First-principles data

| Compound | System | Method | Internuclear distance of the scissile Zr–O bond to the leaving group [Å] |
|---|---|---|---|
| the third intermediate in the aqueous cleavage of the Zr-O bond of Zr(OH)3-OZr(OH)3 (a cluster model of ZrO2) by HF2⁻ | 2 further explicit waters, etchant at 1 mol/L, a path on which the metal first binds the new group; at this point: with the bond whole and a new group other than water on the metal | B3LYP-D4/C-PCM | 2.220 |